1. PaHSeI (No. 160): r2SCAN+rVV10 6d orbital population per Pa atom (occupied states) 2.6, 5f orbital population per Pa atom (occupied states) 1.8, band center ε_5f − E$_F$ of occupied Pa states -1.59 eV, 1s orbital population per H atom (occupied states) 1.0, band center ε_1s − E$_F$ of occupied H states -4.95 eV, 4p orbital population per Se atom (occupied states) 4.3